{"formula": "alpha-Al2O3", "sg": "R-3c", "case": "Sn on Al's site, charge -1, no free-carrier scattering, 1e20 defects/cm³, averaged over directions", "xc": "HSE06 (partly with r2SCAN force constants) + T-matrix and Boltzmann transport", "remark": "the same calculation in r2SCAN missed its lab check on dopants that give free carriers; the defect's scattering is probably a little low; may not be converged in the phonon mesh", "lattice thermal conductivity at 200 K [W/(m K)]": 39.4, "lattice thermal conductivity at 400 K [W/(m K)]": 19.3, "lattice thermal conductivity at 600 K [W/(m K)]": 13.5}
{"formula": "unsupported (001) nanosheet comprising 4 cationic layers of orthorhombic Pca21-HfO2", "case": "c as polar axis, positive polar surface functionalized with OH⁻ and negative one with H⁺, areal density 1 per 26 Å² each", "xc": "r2SCAN+rVV10", "remark": "not checked against measurements", "effective coordination number in cation layer 1 (counted from the polarization's positive face)": 5.5, "effective coordination number in cation layer 2 (counted from the polarization's positive face)": 6.8, "effective coordination number in cation layer 3 (counted from the polarization's positive face)": 6.6, "effective coordination number in cation layer 4 (counted from the polarization's positive face)": 5.8}